First-principles data

[r2SCAN+rVV10] cubic ordered ZnTe0.25S0.75(110) surface (P-43m, no. 215), against: ZnTe: semilocal ionisation energy = 5.90 eV, semilocal electron affinity = 4.21 eV
[r2SCAN+rVV10] orthorhombic Bi1 O4 Sc1(010) surface (Cmmm, no. 65), against: water: semilocal ionisation energy = 7.77 eV, semilocal electron affinity = 7.00 eV
[r2SCAN+rVV10] cubic Cr2 Mn1 O4(310) surface (Fd-3m, no. 227): semilocal ionisation energy = 4.96 eV, semilocal electron affinity = 2.80 eV
[r2SCAN+rVV10] tetragonal Bi3 O2 Se3(001) surface (I4/mmm, no. 139), atoms: as cut: semilocal ionisation energy = 4.97 eV, semilocal electron affinity = 4.38 eV
[DFT-r2SCAN] monoclinic O4 Sn1 Zr1(10-1) surface (P2/c, no. 13): semilocal ionisation energy = 6.87 eV, semilocal electron affinity = 2.72 eV
[r2SCAN+rVV10] rhombohedral C2 K2 Mg1 O6(11-20) surface (R-3m, no. 166): semilocal ionisation energy = 5.92 eV, semilocal electron affinity = 1.05 eV
[r2SCAN+rVV10] trigonal Cd2 O3 Zn1(01-12) surface (P-3m1, no. 164): semilocal ionisation energy = 5.05 eV, semilocal electron affinity = 4.63 eV
[r2SCAN+rVV10] rhombohedral Bi2Te3(0001) surface (R-3m, no. 166): semilocal ionisation energy = 5.20 eV, semilocal electron affinity = 4.50 eV; vs measured: Bi2Te3 (R-3m): ionisation energy 5.3 eV (photoemission threshold), electron affinity 5.2 eV
[r2SCAN+rVV10] chalcopyrite AgGaSe2 (I-42d), (110) surface, atoms: as cut, against: water: semilocal ionisation energy = 5.40 eV, semilocal electron affinity = 4.56 eV
[r2SCAN+rVV10] cubic O7 Tb2 Ti2(211) surface (Fd-3m, no. 227) (remark: 4f levels left out): semilocal ionisation energy = 6.81 eV, semilocal electron affinity = 3.51 eV
[DFT-r2SCAN] trigonal N3 Sc1 Y2(10-12) surface (P-3m1, no. 164): semilocal ionisation energy = 3.45 eV
[r2SCAN+rVV10] monoclinic Pb4(CO3)Cl6·H2O(012) surface (P21/m, no. 11): semilocal ionisation energy = 6.53 eV, semilocal electron affinity = 2.60 eV